At the r2SCAN+D3(BJ) level, C2H8ClN5O (space group P-1) (remark: doubtful: the result may have an error that comes from the set-up or the analysis) shows an electron band mass of 4.63 m_0.
According to DFT (PBEsol), Pb2Zn5S5Se2 (space group No. 160) (on the lattice of Cd2Zn5S5Se2) has an electron band mass of 0.55 m_0.
At the r2SCAN meta-GGA level, hafnium dioxide (space group No. 29) (-2.25% uniaxial strain along [001], other dimensions held) shows an electron band mass of 1.74 m_0.
At the r2SCAN meta-GGA level, HgBe3S3Te (space group No. 156) shows an electron band mass of 0.30 m_0.
According to r2SCAN+D3(BJ), C10Br8N2 (space group No. 14) (remark: doubtful) has an electron band mass of 2.61 m_0.
At the DFT (PBEsol) level, KF2H (space group R-3m) shows an electron band mass of 0.64 m_0.
According to r2SCAN+D3(BJ), LiH3O2 (space group No. 12) has an electron band mass of 0.55 m_0.
At the r2SCAN meta-GGA level, TiSi2O6 (space group C2) (+1.8% shear strain between [001] and [010]) (remark: doubtful) shows an electron band mass of 6.52 m_0.
According to DFT (PBEsol), Pb2MgS3 (space group No. 38) has an electron band mass of 0.21 m_0.
According to DFT-LDA, CaB2F8 (space group P-3m1) (+1.6% biaxial strain in the (0001) plane) has an electron band mass of 1.00 m_0.
According to DFT (PBEsol), layered lithium chromium oxide (remark: not the ground state) has an electron band mass of 1.15 m_0.
At the PBEsol+D3(BJ) level, indium sesquioxide (space group No. 12) (at 15 GPa) shows an electron band mass of 0.15 m_0. Measurements on In2O3 (Ia-3) at ambient pressure find an electron mass of 0.3 m_e (density-of-states).
According to r2SCAN-L, AgInSiSe4 (space group No. 82) has an electron band mass of 0.20 m_0.
According to r2SCAN+D3(BJ), In5Ga3Te8 (space group P3m1) has an electron band mass of 0.28 m_0.
According to HSE06 hybrid DFT, Al3NO7 (space group No. 160) (remark: doubtful) has an electron band mass of 7.09 m_0.
According to GFN1-xTB (tight binding), brookite (titania) (+1.8% shear strain between [001] and [100]) (remark: doubtful) has an electron band mass of 2.82 m_0. In experiments on unstrained TiO2 (anatase, I41/amd), the electron mass is 1 m_e (smallest effective mass, slightly oxygen-deficient).
According to DFT (PBEsol), LaAuO2 (space group Pnnm) (+1.5% biaxial strain in the (010) plane) has an electron band mass of 0.41 m_0.
According to HSE06 hybrid DFT, LiLuNiGe (space group No. 216) has an electron band mass of 0.41 m_0.
At the HSE06 hybrid DFT level, cubic BaZrO3 (space group Pm-3m) (-1% biaxial strain in the (110) plane) shows an electron band mass of 0.49 m_0.
At the rVV10 level, C10H6B2F4N4 (space group No. 12) (at 4 GPa) shows an electron band mass of 3.60 m_0.
At the r2SCAN meta-GGA level, CuPt-ordered Ga2PAs (at 0.5 GPa) shows an electron band mass of 0.14 m_0.
At the DFT (PBEsol) level, In4Ga2AlP7 (space group No. 160) (+1% uniaxial strain along [1-100], other dimensions held) shows an electron band mass of 0.09 m_0.
At the HSE12s level, Ag3VSSe3 (space group No. 160) (remark: doubtful) shows an electron band mass of 4.85 m_0.
According to TPSS, SnGeSTe (space group No. 6) has an electron band mass of 0.29 m_0.
According to HSE06 hybrid DFT, SnMgSe2 (space group No. 26) has an electron band mass of 0.63 m_0.
According to EV93, orthorhombic CHN has an electron band mass of 1.12 m_0.
According to r2SCAN meta-GGA, ScAl3N4 (space group R3m) (remark: doubtful) has an electron band mass of 1.33 m_0.
According to DFT (PBEsol), Rb2GeClBr5 (space group I4mm) has an electron band mass of 0.32 m_0.
At the rev-vdW-DF2 level, WMoSSe3 (space group No. 6) (+1.6% uniaxial strain along [010], other dimensions held) (remark: doubtful) shows an electron band mass of 0.71 m_0.
At the PBEsol+D3 level, AgGaS2 (space group R-3m) (remark: doubtful) shows an electron band mass of 0.32 m_0.
At the rev-vdW-DF2 level, C8H22N2O20 (space group P-1) (remark: doubtful) shows an electron band mass of 6.71 m_0.
At the vdW-DF2 level, monoclinic zirconium oxide (space group No. 14) (+6.75% shear strain between [100] and [010]) shows an electron band mass of 2.18 m_0.